Simulation summary

- SnBiSbTe₄ [R3m], isolated sheet, number of layers: 1: rev-vdW-DF2 E_vac − E_VBM 5.17 eV
- Au₃Ag₃Sn₂ [Amm2], neutral gold-on-tin antisite defect (Au_Sn) (site 1 of 2), 32-atom cell, chemical potentials of the pure elements: GGA-PBE (remark: doubtful) formation energy E_f -0.06 eV